DFT results

Within PBE0-D3(BJ)/SMD//B3LYP-D4 with no outer waters, the aqueous equilibrium [Co(H2O)6]³⁺ + C3H4N2 ⇌ [Co(C3H4N2)(H2O)5]³⁺ + H2O (ligand, in any protonation state: imidazole) (remark: the same calculation in ωB97M-V/SMD missed its lab check; the method's mean absolute error on like measurements is 8.8 log units; a ligand is largely a radical, so the oxidation state is only formal; a species may have a lower form) is found to have a log10 of the complex formation constant at 25 °C of 15.9.

the aqueous equilibrium [Al(H2O)6]³⁺ + C6H5O7³⁻ ⇌ [Al(C6H5O7)(H2O)3] + 3 H2O (ligand, in any protonation state: citrate) was studied in LC-ωPBE-D3(BJ)/SMD//B3LYP-D4 with no outer waters (remark: the same calculation in ωB97M-V/SMD missed its lab check; the method's mean absolute error on like measurements is 8.8 log units), where its log10 of the complex formation constant at 25 °C equals 37.2.

Within ωB97M-V/SMD//B3LYP-D4 with no outer waters, the aqueous complexation reaction [Fe(H$_2$O)$_6$]³⁺ + C$_4$H$_4$O$_4$²⁻ = [Fe(C$_4$H$_5$O$_4$)(OH)(H$_2$O)$_4$]⁺ + H$_2$O (ligand, in any protonation state: succinate) (remark: this method missed its lab check; the method's mean absolute error on like measurements is 8.1 log units) is found to have a log10 of the complex formation constant at 25 °C of 27.3 and a standard reaction free energy ΔG° at 25 °C of -155.6 kJ mol⁻¹.

[Pt(H$_2$O)$_4$]²⁺ + C$_3$H$_3$N$_2$⁻ = [Pt(C$_3$H$_4$N$_2$)(OH)(H$_2$O)$_2$]⁺ + H$_2$O (aqueous) (ligand, in any protonation state: pyrazole) was studied in DLPNO-CCSD(T)/CBS//B3LYP-D4 plus ωB97M-V/SMD solvation with no outer waters (remark: the same calculation in ωB97M-V/SMD missed its lab check; the method's mean absolute error on like measurements is 9.5 log units), where its log10 of the complex formation constant at 25 °C equals 35.0.

Within ωB97M-V/SMD//B3LYP-D4 with 12 explicit outer waters, the reaction [Al(C$_5$H$_7$O$_2$)(H$_2$O)$_4$]²⁺ + C$_5$H$_7$O$_2$⁻ ⇌ [Al(C$_5$H$_7$O$_2$)$_2$(H$_2$O)$_2$]⁺ + 2 H$_2$O in aqueous solution (ligand, in any protonation state: acetylacetonate) (remark: this method missed its lab check; the method's mean absolute error on like measurements is 1.8 log units; a structure keeps a stray imaginary mode) is found to have a log10 of the complex formation constant at 25 °C of 8.5 and a standard reaction free energy ΔG° at 25 °C of -48.5 kJ mol⁻¹.

Within r²SCAN-D4/SMD//B3LYP-D4 with 12 explicit outer waters, Au(H$_2$O)$_2$+ + C$_2$H$_2$N$_3$- = Au(C$_2$H$_3$N$_3$)(OH) + H$_2$O (aqueous) (ligand, in any protonation state: 1,2,4-triazole) (remark: the same calculation in ωB97M-V/SMD missed its lab check; the method's mean absolute error on like measurements is 1.9 log units) is found to have a log10 of the complex formation constant at 25 °C of 13.0.

Within ωB97M-V/SMD//B3LYP-D4 with no outer waters, the aqueous complexation reaction [Ru(NH$_3$)$_5$(H$_2$O)]2+ + NH$_3$ = [Ru(NH$_3$)$_6$]2+ + H$_2$O (remark: this method missed its lab check; the method's mean absolute error on like measurements is 8.1 log units) is found to have a log10 of the complex formation constant at 25 °C of 6.2 and a standard reaction free energy ΔG° at 25 °C of -35.3 kJ mol⁻¹.

the aqueous complexation of the [Cu(H$_2$O)$_4$]⁺ cation by the C$_7$H$_5$N$_2$⁻ anion to produce [Cu(C$_7$H$_6$N$_2$)(OH)] + 3 H$_2$O (ligand, in any protonation state: benzimidazole) was studied in ωB97M-V/SMD//B3LYP-D4 with no outer waters (remark: this method missed its lab check; the method's mean absolute error on like measurements is 8.1 log units), where its log10 of the complex formation constant at 25 °C equals 16.1 and its standard reaction free energy ΔG° at 25 °C equals -91.8 kJ mol⁻¹.

the aqueous equilibrium [Bi(H2O)8]³⁺ + H2PO4⁻ ⇌ [Bi(H2PO4)(H2O)7]²⁺ + H2O (ligand, in any protonation state: phosphate) was studied in r²SCAN-D4/SMD//B3LYP-D4 with 12 explicit outer waters (remark: the same calculation in ωB97M-V/SMD missed its lab check; the method's mean absolute error on like measurements is 1.9 log units), where its log10 of the complex formation constant at 25 °C equals 2.1.

Within r²SCAN-D4/SMD//B3LYP-D4 with no outer waters, the complexation equilibrium [MoF(H$_2$O)$_5$]²⁺ + F⁻ ⇌ [MoF$_2$(H$_2$O)$_4$]⁺ + H$_2$O in water (remark: the same calculation in ωB97M-V/SMD missed its lab check; the method's mean absolute error on like measurements is 8.8 log units) is found to have a log10 of the complex formation constant at 25 °C of 20.6.

the reaction [Sn(H$_2$O)$_5$]²⁺ + H$_3$SiO$_4$⁻ ⇌ [Sn(H$_3$SiO$_4$)(H$_2$O)$_3$]⁺ + 2 H$_2$O in aqueous solution (ligand, in any protonation state: silicate) was studied in PBE0-D3(BJ)/SMD//B3LYP-D4 with 12 explicit outer waters (remark: the same calculation in ωB97M-V/SMD missed its lab check; the method's mean absolute error on like measurements is 2.2 log units), where its log10 of the complex formation constant at 25 °C equals 6.0.

the aqueous equilibrium [Co(H2O)6]³⁺ + C2H6O7P2²⁻ ⇌ [Co(C2H6O7P2)(H2O)4]⁺ + 2 H2O (ligand, in any protonation state: 1-hydroxyethane-1,1-diphosphonate) was studied in ωB97M-V/SMD//B3LYP-D4 with no outer waters (remark: this method missed its lab check; the method's mean absolute error on like measurements is 8.1 log units), where its log10 of the complex formation constant at 25 °C equals 27.2 and its standard reaction free energy ΔG° at 25 °C equals -155.1 kJ mol⁻¹.

the equilibrium [GeF$_4$(H$_2$O)$_2$](aq) + F⁻(aq) ⇌ [GeF$_5$(H$_2$O)]⁻(aq) + H$_2$O was studied in PBE0-D3(BJ)/SMD//B3LYP-D4 with 12 explicit outer waters (remark: the same calculation in ωB97M-V/SMD missed its lab check; the method's mean absolute error on like measurements is 2.2 log units), where its log10 of the complex formation constant at 25 °C equals 1.8.

Within ωB97M-V/SMD//B3LYP-D4 with no outer waters, the ligand exchange [Mo(H$_2$O)$_6$]³⁺ + Cl⁻ → [MoCl(H$_2$O)$_5$]²⁺ + H$_2$O in water (remark: this method missed its lab check; the method's mean absolute error on like measurements is 8.1 log units) is found to have a log10 of the complex formation constant at 25 °C of 11.7 and a standard reaction free energy ΔG° at 25 °C of -66.6 kJ mol⁻¹.

the displacement of 2 H$_2$O from aqueous [Al(H$_2$O)$_6$]³⁺ by one C$_3$H$_5$O$_3$⁻ anion to form [Al(C$_3$H$_5$O$_3$)(H$_2$O)$_4$]²⁺ (ligand, in any protonation state: L-lactate) was studied in ωB97M-V/SMD//B3LYP-D4 with no outer waters (remark: this method missed its lab check; the method's mean absolute error on like measurements is 8.1 log units), where its log10 of the complex formation constant at 25 °C equals 12.4 and its standard reaction free energy ΔG° at 25 °C equals -71.0 kJ mol⁻¹.

Within ωB97M-V/SMD//B3LYP-D4 with 12 explicit outer waters, [ScF$_4$(H$_2$O)$_2$]⁻ + F⁻ = [ScF$_5$(H$_2$O)]²⁻ + H$_2$O (aqueous) (remark: this method missed its lab check; the method's mean absolute error on like measurements is 1.8 log units) is found to have a log10 of the complex formation constant at 25 °C of 2.6 and a standard reaction free energy ΔG° at 25 °C of -14.7 kJ mol⁻¹.

Within ωB97M-V/SMD//B3LYP-D4 with 12 explicit outer waters plus a DLPNO-CCSD(T) correction found without them, the complexation equilibrium [AlF(H$_2$O)$_5$]²⁺ + F⁻ ⇌ [AlF$_2$(H$_2$O)$_4$]⁺ + H$_2$O in water (remark: the same calculation in ωB97M-V/SMD missed its lab check; the method's mean absolute error on like measurements is 2.3 log units) is found to have a log10 of the complex formation constant at 25 °C of 7.0.

Within ωB97M-V/SMD//B3LYP-D4 with no outer waters, the binding of C$_2$O$_4$²⁻ to [Ni(C$_2$O$_4$)(H$_2$O)$_4$] in water to give [Ni(C$_2$O$_4$)$_2$(H$_2$O)$_2$]²⁻ and 2 H$_2$O (ligand, in any protonation state: oxalate) (remark: this method missed its lab check; the method's mean absolute error on like measurements is 8.1 log units) is found to have a log10 of the complex formation constant at 25 °C of 10.7 and a standard reaction free energy ΔG° at 25 °C of -61.3 kJ mol⁻¹.

Within r²SCAN-D4/SMD//B3LYP-D4 with no outer waters, the ligand substitution reaction [Ru(NH$_3$)$_5$(H$_2$O)]³⁺ + NH$_3$ → [Ru(NH$_3$)$_6$]³⁺ + H$_2$O in water (remark: the same calculation in ωB97M-V/SMD missed its lab check; the method's mean absolute error on like measurements is 8.8 log units) is found to have a log10 of the complex formation constant at 25 °C of 7.7.

[Zn(H$_2$O)$_6$]²⁺ + CH$_3$O$_3$S⁻ = [Zn(CH$_3$O$_3$S)(H$_2$O)$_5$]⁺ + H$_2$O (aqueous) (ligand, in any protonation state: methanesulfonate) was studied in r²SCAN-D4/SMD//B3LYP-D4 with 12 explicit outer waters (remark: the same calculation in ωB97M-V/SMD missed its lab check; the method's mean absolute error on like measurements is 1.9 log units), where its log10 of the complex formation constant at 25 °C equals 1.3.

[Pt(H$_2$O)$_4$]²⁺ + C$_2$H$_2$N$_3$⁻ = [Pt(C$_2$H$_3$N$_3$)(OH)(H$_2$O)$_2$]⁺ + H$_2$O (aqueous) (ligand, in any protonation state: 1,2,4-triazole) was studied in PBE0-D3(BJ)/SMD//B3LYP-D4 with 12 explicit outer waters (remark: the same calculation in ωB97M-V/SMD missed its lab check; the method's mean absolute error on like measurements is 2.2 log units), where its log10 of the complex formation constant at 25 °C equals 18.8.

the reaction [Pb(H$_2$O)$_6$]²⁺ + C$_2$H$_2$N$_3$⁻ ⇌ [Pb(C$_2$H$_2$N$_3$)(H$_2$O)$_3$]⁺ + 3 H$_2$O in aqueous solution (ligand, in any protonation state: 1,2,4-triazole) was studied in ωB97M-V/SMD//B3LYP-D4 with no outer waters (remark: this method missed its lab check; the method's mean absolute error on like measurements is 8.1 log units), where its log10 of the complex formation constant at 25 °C equals 9.2 and its standard reaction free energy ΔG° at 25 °C equals -52.5 kJ mol⁻¹.

the aqueous complexation reaction [Fe(NH$_3$)(H$_2$O)$_5$]2+ + NH$_3$ = [Fe(NH$_3$)$_2$(H$_2$O)$_4$]2+ + H$_2$O was studied in PBE0-D3(BJ)/SMD//B3LYP-D4 with no outer waters (remark: the same calculation in ωB97M-V/SMD missed its lab check; the method's mean absolute error on like measurements is 8.8 log units), where its log10 of the complex formation constant at 25 °C equals 3.9.

the reaction [Pd(H$_2$O)$_4$]²⁺ + C$_5$H$_7$O$_2$⁻ ⇌ [Pd(C$_5$H$_7$O$_2$)(H$_2$O)$_2$]⁺ + 2 H$_2$O in aqueous solution (ligand, in any protonation state: acetylacetonate) was studied in r²SCAN-D4/SMD//B3LYP-D4 with 12 explicit outer waters (remark: the same calculation in ωB97M-V/SMD missed its lab check; the method's mean absolute error on like measurements is 1.9 log units; a structure keeps a stray imaginary mode), where its log10 of the complex formation constant at 25 °C equals 17.4.

Within ωB97M-V/SMD//B3LYP-D4 with no outer waters, [Co(H$_2$O)$_6$]²⁺ + CH$_2$N$_5$⁻ = [Co(CH$_2$N$_5$)(H$_2$O)$_5$]⁺ + H$_2$O (aqueous) (ligand, in any protonation state: 5-aminotetrazolate) (remark: this method missed its lab check; the method's mean absolute error on like measurements is 8.1 log units) is found to have a log10 of the complex formation constant at 25 °C of 5.3 and a standard reaction free energy ΔG° at 25 °C of -30.0 kJ mol⁻¹.

the aqueous equilibrium [Ni(H2O)6]²⁺ + C6H5O3⁻ ⇌ [Ni(C6H5O3)(H2O)4]⁺ + 2 H2O (ligand, in any protonation state: maltolate) was studied in LC-ωPBE-D3(BJ)/SMD//B3LYP-D4 with no outer waters (remark: the same calculation in ωB97M-V/SMD missed its lab check; the method's mean absolute error on like measurements is 8.8 log units), where its log10 of the complex formation constant at 25 °C equals 16.8.

the ligand exchange [Ru(H$_2$O)$_6$]³⁺ + Br⁻ → [RuBr(H$_2$O)$_5$]²⁺ + H$_2$O in water was studied in ωB97M-V/SMD//B3LYP-D4 with no outer waters (remark: this method missed its lab check; the method's mean absolute error on like measurements is 8.1 log units), where its log10 of the complex formation constant at 25 °C equals 12.0 and its standard reaction free energy ΔG° at 25 °C equals -68.7 kJ mol⁻¹.

the aqueous equilibrium [Cu(H2O)6]²⁺ + C5H7O2⁻ ⇌ [Cu(C5H7O2)(H2O)4]⁺ + 2 H2O (ligand, in any protonation state: acetylacetonate) was studied in ωB97M-V/C-PCM//B3LYP-D4 with no outer waters (remark: the same calculation in ωB97M-V/SMD missed its lab check), where its log10 of the complex formation constant at 25 °C equals 25.4.

Within ωB97M-V/C-PCM//B3LYP-D4 with no outer waters, the equilibrium [MoF$_6$(H$_2$O)](aq) + F⁻(aq) ⇌ [MoF$_7$]⁻(aq) + H$_2$O (remark: the same calculation in ωB97M-V/SMD missed its lab check) is found to have a log10 of the complex formation constant at 25 °C of 24.6.

the ligand substitution reaction [Bi(H$_2$O)$_8$]³⁺ + C$_3$H$_4$N$_2$ → [Bi(C$_3$H$_4$N$_2$)(H$_2$O)$_7$]³⁺ + H$_2$O in water (ligand, in any protonation state: pyrazole) was studied in LC-ωPBE-D3(BJ)/SMD//B3LYP-D4 with no outer waters (remark: the same calculation in ωB97M-V/SMD missed its lab check; the method's mean absolute error on like measurements is 8.8 log units), where its log10 of the complex formation constant at 25 °C equals 1.8.

the equilibrium [MnF$_3$(H$_2$O)$_3$](aq) + F⁻(aq) ⇌ [MnF$_4$(H$_2$O)$_2$]⁻(aq) + H$_2$O was studied in ωB97M-V/C-PCM//B3LYP-D4 with no outer waters (remark: the same calculation in ωB97M-V/SMD missed its lab check), where its log10 of the complex formation constant at 25 °C equals 15.4.

Within r²SCAN-D4/SMD//B3LYP-D4 with 12 explicit outer waters, the aqueous equilibrium [BiCl3(H2O)3] + Cl⁻ ⇌ [BiCl4(H2O)2]⁻ + H2O (remark: the same calculation in ωB97M-V/SMD missed its lab check; the method's mean absolute error on like measurements is 1.9 log units) is found to have a log10 of the complex formation constant at 25 °C of 0.4.